First-principles data

According to hybrid DFT (HSE06), CsHgTlCl6 (P312, no. 149) (+1% uniaxial strain along [11-20]) has a volume of 36 Å³/atom.
According to DFT (LDA), HfPtO4 (C2/m, no. 12) (remark: doubtful: it includes the strain energy of another functional's geometry) has a formation energy of -2.1 eV/atom.
According to DFT (r2SCAN), Y4Pd2ZnGa (R-3m, no. 166) (on the lattice of Y4Cu2ZnGa) has a bulk modulus of 85 GPa.
At the DFT (r2SCAN) level, RuIrCu2Al2 (Fmm2, no. 42) shows a lattice constant a of 4.654 Å, a lattice constant b of 9.162 Å, a lattice constant c of 7.585 Å, a density of 9.741 g/cm³ and a mean distance to the nearest neighbour of 2.416 Å.